| crystal | space group | expt. | method | result |
|---|---|---|---|---|
| copper(II) selenate | Cmcm | CuSeO4 (phase not stated): formation enthalpy = -480.33 kJ/mol (single crystal, 298 K, solution calorimetry) | MACE-MPA-0 (machine-learned potential) | formation energy -0.70 eV/atom |
| Al5As2GaSb4 | Pm | - | LAK | calculated band gap 1.45 eV |
| CdMgSSe | P3m1 | - | r2SCAN+D3(BJ)-ATM | shear modulus (Hill average) 17.06 GPa; Young's modulus (Hill average) 46.45 GPa; elastic constant C11 79.80 GPa; elastic constant C12 46.91 GPa; elastic constant C13 40.07 GPa; elastic constant C33 89.06 GPa |
| ZrTi2N3 | C2/m | - | DFT (r2SCAN) | density of states within about 0.4 eV of the Fermi level 0.388 states/eV per atom |